Simulation summary

r²SCAN run on hexagonal S2 Sc1 Tl1 (P6_3/mmc, hexagonal) finished: crystallographic density Dx = 5.61 g/cc, decomposition energy ΔEd (compound minus competing phases) = -20 meV per atom, cohesive energy Ec = 4.60 eV/atom
vdW-DF-cx run on Ca5TeSe4 (I4/mmm) finished: crystallographic density Dx = 4.00 g/cc, decomposition energy ΔEd (compound minus competing phases) = 23 meV per atom
r²SCAN run on cubic Co2 H6 Sr1 (Fd-3m, cubic) finished: crystallographic density Dx = 4.87 g/cc, decomposition energy ΔEd (compound minus competing phases) = 9 meV per atom, cohesive energy Ec = 3.08 eV/atom, total DOS at the Fermi energy = 0.21 per eV per atom
r2SCAN+rVV10 run on hexagonal Br1 Cl1 V1 (P6_3mc, hexagonal) finished: crystallographic density Dx = 3.98 g/cc, decomposition energy ΔEd (compound minus competing phases) = 10 meV per atom, cohesive energy Ec = 4.09 eV/atom
r²SCAN run on monoclinic O6 S1 Y2 (C2/c, monoclinic) finished: crystallographic density Dx = 4.79 g/cc, decomposition energy ΔEd (compound minus competing phases) = -56 meV per atom, cohesive energy Ec = 6.09 eV/atom
r²SCAN run on tetragonal Cl1 Cr1 O4 S1 (P4/nmm, tetragonal) finished: crystallographic density Dx = 3.27 g/cc, decomposition energy ΔEd (compound minus competing phases) = 52 meV per atom, cohesive energy Ec = 4.37 eV/atom
r²SCAN run on orthorhombic Ca1 O4 Y2 (Cmc2_1, orthorhombic) finished: crystallographic density Dx = 4.83 g/cc, decomposition energy ΔEd (compound minus competing phases) = 74 meV per atom, cohesive energy Ec = 6.71 eV/atom
GGA-PBE run on Os4RhIr4 (I4/mmm) finished: crystallographic density Dx = 20.98 g/cc, decomposition energy ΔEd (compound minus competing phases) = 18 meV per atom, cohesive energy Ec = 7.63 eV/atom, total DOS at the Fermi energy = 0.73 per eV per atom
r²SCAN run on hexagonal Li5 Mn1 N2 (P6/mmm, hexagonal) finished: crystallographic density Dx = 2.20 g/cc, cohesive energy Ec = 3.06 eV/atom, total DOS at the Fermi energy = 0.07 per eV per atom
r2SCAN+U run on monoclinic Mn1 O5 Sr4 (C2, monoclinic) finished: crystallographic density Dx = 5.04 g/cc
r2SCAN+rVV10 run on tetragonal As1 Cu1 Se4 Zn1 (I-4, tetragonal) finished: crystallographic density Dx = 5.45 g/cc, cohesive energy Ec = 3.10 eV/atom
r²SCAN run on hexagonal B5 Os7 Si3 (P-62m, hexagonal) finished: crystallographic density Dx = 14.58 g/cc, decomposition energy ΔEd (compound minus competing phases) = 333 meV per atom, cohesive energy Ec = 6.78 eV/atom, total DOS at the Fermi energy = 0.30 per eV per atom
r2SCAN+U run on tetragonal Mn1 O4 P1 (I-4, tetragonal) finished: crystallographic density Dx = 3.15 g/cc, decomposition energy ΔEd (compound minus competing phases) = 84 meV per atom; vs experimental value: Mn1 O4 P1 (purpurite, Pnma): density 3.4 g/cm³
r²SCAN run on cubic Ca1 Mg3 Te4 (P-43m, cubic) finished: crystallographic density Dx = 3.57 g/cc, decomposition energy ΔEd (compound minus competing phases) = 96 meV per atom, cohesive energy Ec = 3.22 eV/atom
r²SCAN run on La6Al2As7 (R-3) finished: crystallographic density Dx = 5.63 g/cc, decomposition energy ΔEd (compound minus competing phases) = 38 meV per atom, cohesive energy Ec = 4.91 eV/atom, total DOS at the Fermi energy = 0.21 per eV per atom
r2SCAN+rVV10 run on Mg6O6S (P2) finished: crystallographic density Dx = 3.30 g/cc, cohesive energy Ec = 5.12 eV/atom
r²SCAN run on tetragonal ordered Na1.5Li0.5O (P4_2/mnm, tetragonal) finished: crystallographic density Dx = 2.09 g/cc, cohesive energy Ec = 3.15 eV/atom
r2SCAN+rVV10 run on orthorhombic C1 S1 W1 (Pmmn, orthorhombic) finished: crystallographic density Dx = 7.80 g/cc, cohesive energy Ec = 6.20 eV/atom, total DOS at the Fermi energy = 0.036 per eV per atom
r²SCAN run on hexagonal Ir3 Li2 Sr1 (P6/mmm, hexagonal) finished: crystallographic density Dx = 11.06 g/cc, cohesive energy Ec = 4.62 eV/atom, total DOS at the Fermi energy = 0.33 per eV per atom
r2SCAN+rVV10 run on hexagonal Bi2 Gd6 Os1 (P-62m, hexagonal) finished: crystallographic density Dx = 10.15 g/cc, decomposition energy ΔEd (compound minus competing phases) = -30 meV per atom, cohesive energy Ec = 5.02 eV/atom, total DOS at the Fermi energy = 0.73 per eV per atom
r2SCAN+rVV10 run on orthorhombic As3 Ca1 Rh5 (Cmcm, orthorhombic) finished: crystallographic density Dx = 8.51 g/cc, cohesive energy Ec = 5.11 eV/atom, total DOS at the Fermi energy = 0.42 per eV per atom
r²SCAN run on orthorhombic Ba1 Si6 (Cmcm, orthorhombic) finished: crystallographic density Dx = 3.62 g/cc, decomposition energy ΔEd (compound minus competing phases) = 104 meV per atom, cohesive energy Ec = 4.38 eV/atom, total DOS at the Fermi energy = 0.34 per eV per atom
r²SCAN run on rhombohedral Cu7 Na3 S7 (R3m, rhombohedral) finished: crystallographic density Dx = 4.19 g/cc, cohesive energy Ec = 3.59 eV/atom, total DOS at the Fermi energy = 0.604 per eV per atom
r²SCAN run on tetragonal Cs1 P2 Rh4 Zn2 (P4/mmm, tetragonal) finished: crystallographic density Dx = 7.31 g/cc, decomposition energy ΔEd (compound minus competing phases) = 47 meV per atom, cohesive energy Ec = 4.21 eV/atom, total DOS at the Fermi energy = 0.28 per eV per atom